First-principles data

Ca$_{4}$ClIN$_{2}$ (space group R$\bar{3}$m) by PBEsol (remark: without LO-TO splitting) -> highest optical phonon frequency at Γ 484 cm⁻¹